Compound  Symmetry  System  Method  Be self-force constant along the softest principal axis [eV/Å²]  Middle eigenvalue of the on-site force-constant matrix of Be [eV/Å²]  Be self-force constant along the stiffest principal axis [eV/Å²]
ZnInGaO4 (indium gallium zinc oxide)  R3m  substitutional Be on the Ga site, modeled as ordered, charge state q = +1  GGA-PBEsol  10.1  12.7  15.3